DFT results

## YSe5 in Cmcm
v2-sregTM results
theoretical E_gap: 0.00 eV

## NbSiSe in P4/nmm
rSCAN results
DOS within ~0.2 eV of EF: 0.397 states/eV per atom